DFT results

## anti-rutile Ti₂N(001) surface, d_slab = 4.5 Å
DFT-r2SCAN results
average nearest-neighbor distance: 1.959 Å
geometric slab thickness excluding atomic radii: 3.094 Å
smallest interatomic separation: 1.902 Å

## LiSbS (P21/m), (010) surface, 15.2 Å film
DFT-r2SCAN results
average nearest-neighbor distance: 2.430 Å
geometric slab thickness excluding atomic radii: 13.24 Å
smallest interatomic separation: 2.388 Å

## ordered Ba₀.₇₅Ca₀.₂₅, (110)-oriented slab, about 14 Å thick, with strontium in place of the outermost barium
DFT-PBEsol results
average nearest-neighbor distance: 3.898 Å
thickness between the outermost atoms: 9.831 Å
substituent–host nearest-neighbor distance in the film: 3.839 Å

## Rh2InSn (I4/mmm), (100) surface, 6.5 Å film
DFT-r2SCAN results
average nearest-neighbor distance: 2.736 Å
geometric slab thickness excluding atomic radii: 4.816 Å
smallest interatomic separation: 2.663 Å

## Ba₃Ag₂Sn₂(010) surface (C2/m), d_slab = 9.9 Å
DFT-r2SCAN results
average nearest-neighbor distance: 3.076 Å
geometric slab thickness excluding atomic radii: 7.689 Å
smallest interatomic separation: 2.788 Å

## AgPbAsS3 (P21/c), (001) surface, 7.3 Å film
DFT-HSE06 results
average nearest-neighbor distance: 2.401 Å
geometric slab thickness excluding atomic radii: 5.678 Å
smallest interatomic separation: 2.222 Å

## Cd₂HgSe₂Te(010) surface (Imm2), d_slab = 11.1 Å
DFT-HSE06 results
average nearest-neighbor distance: 2.659 Å
geometric slab thickness excluding atomic radii: 9.606 Å
smallest interatomic separation: 2.597 Å

## triclinic RhBi₂(010) surface, d_slab = 12.8 Å
DFT-r2SCAN results
average nearest-neighbor distance: 2.709 Å
geometric slab thickness excluding atomic radii: 12.65 Å
smallest interatomic separation: 2.620 Å